According to PBEsol, Ni2In3 in No. 164 (+2% (11-20) biaxial strain, out-of-plane dimension fixed) (remark: without LO-TO splitting) has a highest-frequency Γ mode without LO–TO splitting of 191 cm-1.
At the HSE06 level, Cu2MnZrSe4 in No. 42 shows a ΔE_f of -0.86 eV per atom.
At the PBEsol level, Ca2YAuO6 in No. 225 shows a cell volume per atom of 13.5 Å^3/atom.
According to MS-B86bl, CdPbBi2 in I-42d has a ΔE_f of 0.12 eV per atom.